{"compound": "metal-ferroelectric-metal stack of (001)-oriented Pca2_1 Hf0.5Zr0.5O2 and Si-terminated CoSi2(001) at zero bias", "system": "8 cation planes thick, ordered alloy, fluorite-type CoSi2 strained to fit the film, abrupt single-domain model, polarization counted from cubic fluorite, with 1 O removed for each outermost cation at its top interface, polarized away from the top interface", "method": "PBEsol with a finer k-mesh on r2SCAN+rVV10 geometries", "remark": "the same calculation in HSE06 missed its lab check; the electrode is strained by up to 5.1%", "electron barrier (interface that the polarization points away from) [eV]": 1.29, "electron barrier (interface that the polarization points toward) [eV]": 1.32, "hole barrier (interface that the polarization points away from) [eV]": 2.75, "hole barrier (interface that the polarization points toward) [eV]": 2.72}
{"compound": "amorphous SiO2 with 4.1 OH/nm²", "system": "reaction O-[C4H12NSi]* + TiCl4 → O-TiCl3* + [C4H12NSi]Cl at a full inhibitor layer of bis(dimethylamino)dimethylsilane (bound by SiMe2(NMe2)2 + H* → SiC4H12N* + C2H7N; 2.1 per nm²), 1.45 nm² cell", "method": "optB88-vdW//r2SCAN+rVV10", "remark": "not checked against measurements; one patch of a glass that a learned potential made; the slab has a lower form", "transition-state energy (relative to the separated reactants) [eV]": 1.00, "activation barrier (from the adsorbed state) [eV]": 1.63, "reaction energy (from the separated reactants to the adsorbed products) [eV]": 0.16, "reaction energy (from the separated reactants to the separated products) [eV]": 0.18}
{"compound": "hydroxylated monoclinic ZrO2(-111), with 4.5 bridging OH per nm²", "system": "C atom (in C3H5O2; bonded to 3 H and C) of reacted EtCOOH (split into C3H5O2 (on Zr) and H (on O)), coverage 0.75 per nm²", "method": "PBEsol ΔSCF on r2SCAN+rVV10 geometries", "remark": "its lab check passed, but had no case like this; other products may be lower", "core-level C 1s binding energy (from the vacuum level of the adsorbate-free surface, calibrated to one measured line) [eV]": 289.53}
{"compound": "In-Ga-Zn oxide (amorphous, 1:1:2 metal atomic ratio)", "system": "Zn atom (bonded to 4 O; to 5 O without the defect; 2.04 Å from the defect) at an O vacancy (charge +2; the missing O was bonded to 1 In and 3 Zn; nearest metals Zn at 2.0 Å, Zn at 2.0 Å, Zn at 2.3 Å, In at 2.4 Å and In at 3.3 Å)", "method": "HSE06 on r2SCAN geometries", "remark": "such values missed their lab check; a learned potential made the glass; includes a lasting rearrangement of the glass", "quadrupole coupling C_Q of ⁶⁷Zn [MHz]": 30.7}
{"compound": "amorphous InGaZnO4 (a-InGaZnO4)", "system": "O atom (bonded to 2 In, 1 Ga and 1 Zn; 3.18 Å from the defect) at an O vacancy (charge +2; the missing O was bonded to 1 In, 1 Ga and 1 Zn; nearest metals In at 2.1 Å, Ga at 2.3 Å, Zn at 2.4 Å, In at 3.0 Å and In at 3.4 Å)", "method": "LAK on r2SCAN geometries", "remark": "such values missed their lab check; a learned potential made the glass", "quadrupole coupling C_Q of ¹⁷O [MHz]": -2.64}
{"compound": "surface reaction RhF6_ads → RhF5_ads + F_ads on single-crystal Rh(111)", "method": "rev-vdW-DF2", "remark": "this method missed its lab check", "activation barrier from the adsorbed reactant [eV]": 0.32, "energy of the transition state relative to the gas-phase reactant [eV]": -3.76}
{"compound": "amorphous HfO2 with 6.7 OH/nm²", "system": "reaction O-H* + BuCN → O-(BuCN·H)* (BuCN = pentanenitrile), 1.19 nm² cell", "method": "optB88-vdW//r2SCAN+rVV10", "remark": "r2SCAN+rVV10 missed its lab check on barriers; one patch of a glass that a learned potential made", "activation barrier (from the adsorbed state) [eV]": 1.45, "transition-state energy (relative to the separated reactants) [eV]": 0.25}
{"compound": "bare W(110)", "system": "O atom (bonded to N, and to W of the surface) of intact adsorbed NO, coverage 0.88 per nm²", "method": "r2SCAN on r2SCAN+rVV10 geometries", "remark": "at best metastable, as a reacted form is lower", "Bader charge of O (ground state) [e]": -0.65, "Bader charge of O (with the core hole, counting its charge) [e]": -0.47, "adsorbate's gain of Bader electrons with the core hole (which overstates the charge transfer)": 0.78}
{"compound": "C", "space_group": "Fd-3m", "system": "interstitial carbon, charge -1, spin 1/2, about C2v symmetry, nucleus: C with 4 C at 1.52 to 1.55 Å, 2.45 Å from the atom with the most spin, mean of 2 alike", "method": "r2SCAN on HSE06 geometries", "net spin on the atom (in its Voronoi cell) [electrons]": 0.004}
{"compound": "AlN", "space_group": "P63mc", "system": "ordered alloy with Sc substituting for 1 of 4 Al atoms, wurtzite structure, neutral Al3ScN4 cell of symmetry P3m1, Sc fills whole (0001) planes, in tension along [0001], other stresses relaxed", "method": "RPBE", "true tensile stress (at 15% tensile strain) [GPa]": 29.3, "true tensile stress (at 17.5% tensile strain) [GPa]": 28.6}
{"compound": "hydrogen-passivated silicon (110) surface outside the reaction site", "system": "reaction Ge2H5* → GeH* + GeH4(g) (elimination from an adsorbed fragment; the group's GeH3 leaves with one of its own H atoms) at two bonded surface atoms (Si-Ge2H5 and Si-H), 1.25 nm² cell", "method": "r2SCAN+rVV10", "zero-point correction to the activation barrier [eV]": -0.07, "zero-point correction to the reaction energy (to the separated products) [eV]": -0.07}
{"compound": "the second transition state in the aqueous cleavage of the Si-O bond of Si(OSiH3)(OH)2-OSiH3 (a cluster model of SiO2) by water (helped by H2SO4)", "system": "3 further explicit waters, etchant at 1 mol/L, its parts already together, associative path; at this point: 2 H transfers", "method": "B3LYP-D4/C-PCM", "Si-O distance (bond to the leaving group) [Å]": 1.888, "magnitude of the imaginary frequency [cm-1]": 621}
{"compound": "monoclinic HfO2(010) between TiN(001) electrodes", "system": "O vacancy (4.3 Å into the monoclinic HfO2(010) from the electrode's outer plane; nearest its centre are Hf at 2.1 Å, Hf at 2.1 Å and O at 2.4 Å) in a stack", "method": "PBEsol on r2SCAN geometries", "remark": "atoms' shifts narrowly missed their lab check; one small model of the interface; the stack has a lower, rebuilt form; includes a wider rearrangement of the stack", "initial-state O 1s binding-energy shift caused by the defect (one atom 3.4 Å from the defect's centre) [eV]": -0.05, "initial-state O 1s binding-energy shift caused by the defect (one atom 3.5 Å from the defect's centre) [eV]": -1.04, "initial-state O 1s binding-energy shift caused by the defect (one atom 3.7 Å from the defect's centre) [eV]": -0.17, "initial-state Hf 4f binding-energy shift caused by the defect (one atom 3.7 Å from the defect's centre) [eV]": 0.15}
{"compound": "CH adlayer on the Ni/Si-terminated NiSi(010) surface (b < a < c)", "system": "1.16 nm² cell", "method": "rev-vdW-DF2", "remark": "not checked against measurements", "mean formation energy per adsorbate (0.9 per nm², against CH4(g) and H2(g)) [eV]": 0.88, "mean formation energy per adsorbate (3.5 per nm², against CH4(g) and H2(g)) [eV]": 0.87, "mean formation energy per adsorbate (5.2 per nm², against CH4(g) and H2(g)) [eV]": 1.05, "mean formation energy per adsorbate (6.9 per nm², against CH4(g) and H2(g)) [eV]": 1.18}
{"compound": "vacancy left by removing one Si atom from the Pd/Si-terminated (11-21) surface of Fe2P-type Pd2Si", "system": "top atoms shifted to the lowest form found in the cut's own cell", "method": "r2SCAN", "remark": "this method missed its lab check on pure metals' adatoms; a lower path may exist; may depend on the cell's size; the crystal distorts easily, so it may depend on the cell", "migration barrier (along [11-2]) [eV]": 2.23, "activation energy of diffusion, formation plus migration (along [11-2], stoichiometric crystal at 300 °C) [eV]": 3.10}
{"compound": "tetragonal (P42/nmc) HfO2 with Be on 3.12% of the cation sites and compensating vacancies on 1.56% of the O sites", "system": "stress-free, one quasi-random Hf31BeO63 cell", "method": "r2SCAN+rVV10", "remark": "not checked against measurements; the tetragonal cell is distorted, and is tetragonal only on average; the cell is held, and may deform if free", "mean optical permittivity": 4.66}
{"compound": "CoCp2 adsorbed on bare Si0.5Ge0.5(100), with buckled dimers (p(2×2))", "system": "coverage 0.82 per nm², intact", "method": "rev-vdW-DF2//r2SCAN+rVV10", "remark": "the same calculation in r2SCAN+rVV10 missed its lab check; partly dissociated, with a bond stretched by over 18%; one random arrangement of the alloy", "adsorption energy (negative if bound) [eV]": -1.58}
{"compound": "isolated neutral Si–La atom pair", "system": "lowest electronic state found, positive if the La end is positive", "method": "scalar-relativistic r2SCAN", "dipole moment (0.6 Å apart) [D]": 3.04, "dipole moment (0.7 Å apart) [D]": 3.50, "dipole moment (0.8 Å apart) [D]": 4.95, "dipole moment (0.9 Å apart) [D]": 5.56, "dipole moment (1 Å apart) [D]": 5.08, "dipole moment (1.1 Å apart) [D]": 3.71}
{"compound": "Cu", "space_group": "Fm-3m", "system": "interstitial O paired with Cl substituting for Cu, 108-site supercell, 3.02 Å apart, sharing no host neighbours, O beside 6 Cu", "method": "r2SCAN", "remark": "not checked against measurements", "binding energy (positive if they attract) [eV]": 0.444}
{"compound": "gas-phase dissociative electron attachment e⁻ + InMe2(dmae) → InMe(dmae) + CH3⁻", "system": "dmae: 2-dimethylaminoethoxo", "method": "B2GP-PLYP-D3(BJ)//ωB97X-D3(BJ)", "remark": "not checked against measurements", "thermochemical threshold energy at 0 K [eV]": 2.76}
{"compound": "the gas-phase reaction TeH(SMe) → Te + MeSH", "method": "CCSD(T)//PBE0-D3(BJ)", "remark": "not checked against measurements; the products need a change of spin", "activation enthalpy at 298 K (one step) [kJ/mol]": 121.9}
{"compound": "In-doped wurtzite GaN with In on 33.3% of cation sites", "system": "(0001) film at 0% biaxial strain, one quasi-random Ga32In16N48 cell", "method": "LDA", "remark": "the same calculation in r2SCAN+rVV10 missed its lab check", "optical permittivity perpendicular to c": 6.55, "optical permittivity along c": 6.76}
{"compound": "ZnSe", "space_group": "F-43m", "system": "perfect 60° dislocation, Burgers vector 1/2⟨110⟩, line along ⟨110⟩, glide plane (111), core structure: glide set, with a 5/7 ring and a single period, dipole array with cores 20 Å apart", "method": "r2SCAN", "remark": "not checked against measurements", "shortest Zn-Se bond (at the Zn core) [Å]": 2.39, "longest Zn-Se bond (at the Zn core) [Å]": 2.69, "Zn-Zn bond length (at the Zn core) [Å]": 2.32}
{"compound": "amorphous In-Ga-Zn oxide (In:Ga:Zn = 1:1:4)", "system": "O atom (bonded to 3 In and 1 Zn; 2.92 Å from the defect) at an O vacancy (charge 0; the missing O was bonded to 4 Zn; nearest metals Zn at 1.5 Å, Zn at 1.8 Å, Zn at 1.9 Å, Zn at 3.2 Å and Zn at 3.3 Å)", "method": "r2SCAN", "remark": "not checked against measurements; a learned potential made the glass; with the core hole its sign may differ", "initial-state O 1s binding-energy shift (relative to its element's mean in the defect-free film) [eV]": 0.17, "initial-state O 1s binding-energy shift (relative to the same atom without the defect) [eV]": 0.11}
{"compound": "pristine (100) surface of TiN", "system": "reaction tBuCOOH → O2CtBu* + H* (by O-H scission, with the H going to the surface's N; tBuCOOH = pivalic acid), 1.16 nm² cell", "method": "r2SCAN+rVV10", "length of the new H-N bond in the product [Å]": 1.02}
{"compound": "NH2/NH-terminated amorphous Si3N4 (4.3 NH2/nm², 4.3 NH/nm²)", "system": "reaction C4H7O2* + H2 → nPrCOOH + H* at a full inhibitor layer of butanoic acid (bound by nPrCOOH + NH2* → C4H7O2* + NH3; 4.3 per nm²), 1.16 nm² cell, gas at 10 Pa", "method": "transition-state theory on HSE06-D3(BJ)//r2SCAN+rVV10", "remark": "r2SCAN+rVV10 missed its lab check on layers' densities and losses; its edge-sharing tetrahedra may be unusually reactive; one patch of a glass that a learned potential made; the loss may only thin the layer; the slab has a lower form", "log10 of the net rate per site in s⁻¹, ignoring competing reactions (150 °C)": -19.1, "log10 of the net rate per site in s⁻¹, ignoring competing reactions (250 °C)": -15.0, "log10 of the net rate per site in s⁻¹, ignoring competing reactions (350 °C)": -12.3, "log10 of the net rate per site in s⁻¹, ignoring competing reactions (450 °C)": -10.3}
{"compound": "Si-Si bond cleavage in SiH2(SiH3)-SiH3 (a cluster model of silicon) by H3PO4 in aqueous solution", "system": "3 further explicit waters, etchant at 1 mol/L, direct path with no adduct", "method": "LC-ωPBE-D3(BJ)/SMD//B3LYP-D4", "remark": "this method missed its lab check; the change with temperature is unreliable", "log10 of the Eyring rate per bond in s⁻¹ (80 °C, 1 mol/L of etchant)": -9.8, "log10 of the Eyring rate per bond in s⁻¹ (160 °C, 1 mol/L of etchant)": -7.4}
{"compound": "gas-phase dissociative ionization e⁻ + ScH(NHMe)2 → Sc(NHMe)2⁺ + H + 2 e⁻", "method": "ωB97M-V//ωB97X-D3(BJ)", "remark": "not checked against measurements", "thermochemical threshold energy at 0 K [eV]": 8.69}
{"compound": "α-GaN", "system": "interstitial tungsten atom, charge +3, spin 1/2, about Cs symmetry, nucleus: W with 5 N at 1.97 to 2.49 Å and 1 Ga at 2.40 Å, part of the defect and with the most spin", "method": "r2SCAN on HSE06 geometries", "net spin on the atom (in its Voronoi cell) [electrons]": 0.828}
{"compound": "reaction 2 Ni(EtCp)2(g) + SiCl4(g) + 4 H2(g) → Ni2Si(s) + 4 EtCpH(g) + 4 HCl(g)", "system": "EtCpH: 1-ethylcyclopentadiene", "method": "rev-vdW-DF2", "remark": "this method missed its lab check, putting depositions too far uphill", "electronic reaction energy [eV]": -0.49, "reaction free energy with each gas at 1 bar (200 °C) [eV]": -1.27, "reaction free energy with each gas at 1 bar (300 °C) [eV]": -1.48, "reaction free energy with each gas at 1 bar (400 °C) [eV]": -1.70}
{"compound": "CaF2", "space_group": "Fm-3m", "system": "Hf on Ca's site", "method": "r2SCAN with HSE06 band edges", "remark": "spin-orbit coupling matters here, and is left out; less sure for a partly filled d or f shell; a charge may not be stable; the host's gap may be too narrow", "transition level above valence band (+1/0) [eV]": 8.18, "transition level below conduction band (+1/0) [eV]": 1.26, "transition level above valence band (0/-1) [eV]": 8.30, "transition level below conduction band (0/-1) [eV]": 1.15}
{"compound": "the gas-phase dissociation Mo(NtBu)2H2⁺ → Mo(NtBu)2H⁺ + H", "method": "ωB97M-V//ωB97X-D3(BJ)", "remark": "not checked against measurements", "dissociation energy at 0 K [eV]": 1.45}